tetragonal MgZrZn₂ [P4/mmm, #123] / PET-MAD-S 1.6 (machine-learned potential) / incompressibility 75 GPa
rhombohedral NaSc₂BiO₆ [R3, #146] / MACE-MPA-0 (machine-learned potential) / VRH shear modulus G 54.31 GPa / VRH Young's modulus 141.3 GPa / elastic constant C11 203.2 GPa / elastic constant C12 96.37 GPa / elastic constant C13 68.97 GPa / elastic constant C33 190.6 GPa
orthorhombic TaVNi₆ [Cmmm, #65], +2% [100] uniaxial strain / r2SCAN / average volume per atom 11.6 A^3/atom
MoPt2-type VPt₂, -1.5% biaxial strain parallel to (010) / r2SCAN / lowest q = 0 optical phonon frequency ν_opt (minus sign if imaginary) 108.2 cm-1
orthorhombic Rb₂SICl₃Br₂ [Fmm2, #42] / MACE-MPA-0+D3(BJ) (machine-learned potential) / average volume per atom 31.3 A^3/atom
tetragonal MgIn₂Se₄ [I4̄2m, #121] / r2SCAN / average volume per atom 28.7 A^3/atom
C15 LaMg2 [Fd-3m] / SevenNet-0 (machine-learned potential) / lowest q = 0 optical phonon frequency ν_opt (minus sign if imaginary) 56.60 cm-1
monoclinic RbNaZnS₂ [C2/c, #15] / r2SCAN / average volume per atom 25.4 A^3/atom
monoclinic SrH₂PbO₂BrCl [Cm, #8] / HSE03 / average volume per atom 19.3 A^3/atom
cubic Ti₃AlB [Pm3̄m, #221] / HSE12 / average volume per atom 15.1 A^3/atom
rhombohedral Sc₂Rh₃Ge [R3̄m, #166] / r2SCAN / average volume per atom 16.2 A^3/atom
trigonal Al₃NPAs [P3m1, #156], -0.5% biaxial strain parallel to (112̄0) / PET-OMAD-S (machine-learned potential) / average volume per atom 17.5 A^3/atom
cubic PbZn₃S₄ [P4̄3m, #215], keeping the HgZn₃S₄ lattice / DD-r²SCANH / computed electronic band gap 1.88 eV
tetragonal TaCo₂B₂ [I4/mmm, #139] / PBEsol / incompressibility 317 GPa
orthorhombic Ca₂Zn₃ [Immm, #71] / PBEsol / lowest q = 0 optical phonon frequency ν_opt (minus sign if imaginary) 79.47 cm-1 / electron-phonon mass enhancement parameter λ 0.373 / electronic mean free path at T = 300 K 7.405 nm
Zn6S3SeTe2 [P3m1] / PET-OMAD-S (machine-learned potential) (remark: without LO-TO splitting) / highest-frequency Γ mode without LO–TO splitting 328 cm-1
monoclinic SnPbSi₄C₂Ge₄ [Cm, #8] / PBEsol (remark: doubtful: it relaxed to a cell whose proportions differ from the given one's by over 8%) / average volume per atom 19.8 A^3/atom
hexagonal BN [P6̄m2, #187] / rev-vdW-DF2 / formation energy per atom -1.35 eV atom⁻¹ [experiment: BN (hexagonal, P63/mmc): formation enthalpy = -254.4 kJ/mol (298 K)]
CoAg5 [P4/mmm] / MACE-MPA-0 (machine-learned potential) / average volume per atom 16.9 A^3/atom
tetragonal NaH₂N [P4̄2₁m, #113] / r²SCAN+rVV10 / computed electronic band gap 3.21 eV
cubic LiSrZrAu [F4̄3m, #216] / HSE06 / computed electronic band gap 0.00 eV
cubic KSrRhH₆ [F4̄3m, #216] / r²SCAN+D3(BJ)-ATM / average volume per atom 12.6 A^3/atom
rhombohedral MgCdO₂ [R3m, #160] / SCAN / average volume per atom 13.9 A^3/atom
rhombohedral Ga₂TeS [R3m, #160], external pressure of 1 GPa / LDA+SOC / computed minimum direct band gap 0.381 eV